Pb4SnTe5(110) (I4/mmm), 9.6 Å film | LDA (remark: doubtful: it includes the strain energy of another functional's geometry) | surface energy per unit area: 0.3 J m-2